Computed values

Q: What does DFT-LDA give for Al5Ga3P7Sb (Cm) (remark: doubtful: it includes the strain energy of another functional's geometry)?
A: The ΔH_mix relative to Ga8P7Sb (Cm) and Al8P7Sb (Cm) is 5.559 meV per atom.